compound  symmetry  case  method  calculated VBM–CBM gap [eV]
NbTa2(1 0 0) surface  I4/mmm  8.2 Å thick film  vdW-DF-cx  0.00
Cs2SiH2F4  C2/m  (010) surface, 8.8 Å film  r²SCAN-L  4.16
VMoN  P4/nmm  -  PBEsol+DMFT  0.00
CsLiTiF6  P312  -  MS-B86bl  5.44
Ti2NbIn  P4/mmm  (110) surface, 4.7 Å film  hybrid DFT (HSE06)  0.00
Hf2Ti2C3N  R-3m  (11-20) surface, 7.9 Å film  hybrid DFT (HSE06)  0.00
Ga2Mg3Rh(0 0 1) surface  Immm  7.7 Å thick film  hybrid DFT (HSE06)  0.00
indium orthotantalate (InTaO4)  Cmmm  (1 0 0) face, 16.9 Å thick film  HISS  2.55